DFT results

NiSe (nickel(II) selenide), (110) thin film, ≈9-Å-thick layer; GGA-PBEsol; lattice constant a: 3.558 Å; lattice constant b: 9.090 Å; mean distance to the nearest neighbour: 2.219 Å; height between the outermost atoms: 8.359 Å
Pd15CaTa16 in #107; GGA-PBEsol; density of states within about 0.4 eV of the Fermi level: 0.734 states/eV per atom
Al2Ru5Ta2Ti(110) in #123, 8.7-Å-thick slab; rev-vdW-DF2; computed band gap: 0.00 eV
PdLaMg(10-10) in #189, 6.6-Å-thick slab; HISS; density of states within about 0.2 eV of the Fermi level: 0.697 states/eV per atom
Ga2Cu2Se3Te in #5; HSE06; computed widest gap near the Fermi level: 1.344 eV; computed gap between filled and empty levels: 1.344 eV
Co3Ru2 in #12; GGA-PBEsol; density of states within about 0.2 eV of the Fermi level: 1.405 states/eV per atom; spin polarisation near the Fermi level: 0.81 %; largest spin moment on one atom: 0.660 μB
Pd6B in #15, H_i^{0}, 42-atom simulation cell; r²SCAN; density of states within about 0.4 eV of the Fermi level: 0.821 states/eV per atom
Au2Rb2SeTe in #38; r²SCAN; volume: 36.0 Å³ per atom
LiO2Cl, Br_Cl in a sheet, 1-in-8 replacement; r²SCAN (remark: doubtful); electron affinity: 2.12 eV
TiHf4N5(110) in #87, 10.0-Å-thick slab; HSE06 (remark: doubtful: it includes the strain energy of another functional's geometry); surface energy: 2.40 J/m²
UBN(100) in #63, 7.1-Å-thick slab; r2SCAN+SOC (remark: doubtful: it includes the strain energy of another functional's geometry); surface energy: 2.61 J/m²
ramsdellite TiO2 in Pnma, Li substituting for Ti, 1 in 8; r2SCANh; computed widest gap near the Fermi level: 1.667 eV; computed gap between filled and empty levels: 1.667 eV; net spin moment of the cell: 3 μB; largest spin moment on one atom: 1.072 μB; vs lab value: undoped TiO2 (anatase, I41/amd): band gap = 3.2 eV
CaPdBN in P4/nmm, (100) surface, 9.3 Å film; SCAN+rVV10; ionization energy: 3.19 eV
Co12NbTa3 in #187, V_Ta^{0} (site 1 of 2), 48-site supercell, all Δμ = 0 relative to the elemental phases; r2SCAN+rVV10 (remark: doubtful: the cells may be in different spin or electronic states, so their differences needn't come from the stated change); formation energy: 2.31 eV
Ga6As5Sb in #25, V_As^{0} (site 2 of 3), 24-site supercell, all Δμ = 0 relative to the elemental phases; PET-OMat-S (machine-learned potential); formation energy: 2.74 eV
Ba2Au4Zn3Ga in P-4m2, neutral Au-on-Zn antisite (5-fold site), 30-atom cell, from the pure elements; mBEEF (remark: doubtful: it includes the strain energy of another functional's geometry); formation energy: -0.14 eV
AlVO3(100) in #11, 9.8-Å-thick slab; HSE06 (remark: not the ground state); mean distance to the nearest neighbour: 1.817 Å; distance between the film's outermost nuclei: 9.025 Å; shortest distance between two atoms: 1.723 Å
ZnAuRbS2 in #12, Se_S, 1-in-12 replacement; r2SCANh; computed widest gap near the Fermi level: 2.806 eV; computed gap between filled and empty levels: 2.806 eV
Pt14CoMo in #123, V_Pt^{0} (site 3 of 5), 32-atom simulation cell; r²SCAN; density of states within about 0.4 eV of the Fermi level: 1.105 states/eV per atom; spin polarisation near the Fermi level: -4.25 %; largest spin moment on one atom: 2.325 μB
Mo2W3Ta2 in #12, Mo_Ta^{0}, 28-site supercell, all Δμ = 0 relative to the elemental phases; r²SCAN; formation energy: 0.23 eV
NbSrNO2 in #108; r²SCAN; volume: 13.4 Å³ per atom
NaGeP(11-20) in #186, 10.9-Å-thick slab; r2SCAN+rVV10; surface energy: 0.89 J/m²
Ru6V5Mg(001) in #71, 6.3-Å-thick slab; r²SCAN; computed band gap: 0.00 eV
Sn8GeSi7 in #81; r2SCAN50; computed widest gap near the Fermi level: 2.441 eV; computed gap between filled and empty levels: 2.441 eV